crystal  symmetry  system  functional  maximum change in position of a host atom [Å]
SrMg5  P6/mmm  neutral H interstitial, 72-atom cell  r2SCAN  0.222